Simulation summary

Hf-Cu-Zn compound Hf4CuZn3 (P4/mmm), neutral Hf-on-Cu antisite, 32-atom cell; DFT-HSE06; density of states within about 0.4 eV of the Fermi level: 0.575 states/eV per atom
In5GaAs4Sb2 (P3m1), Si-for-As substitution (site 1 of 4), 1 in 12; DFT-PBEsol; substitution energy: 1.24 eV
TaMn2Ge (Fm-3m), (110) surface, 8.3 Å film; r2SCAN+rVV10; magnetic moment: 1.38 μB/atom
ordered BaMnAl0.5In2.5 (I4/mmm); DFT-r2SCAN (remark: not the ground state); bulk modulus: 46 GPa